{"compound": "Sn2Ge3Si7", "space_group": "Pm", "system": "P substituting for Ge (site 2 of 3), 1 in 6", "method": "r2SCAN meta-GGA", "remark": "doubtful", "ΔE_sub [eV]": 0.57}
{"compound": "GaAlP2", "space_group": "C2", "system": "indium atom occupying an aluminum lattice site (site 2 of 3), on 1 of 9 sublattice sites", "method": "r2SCAN+SOC", "remark": "doubtful: it includes the strain energy of another functional's geometry", "ΔE_sub [eV]": 0.90}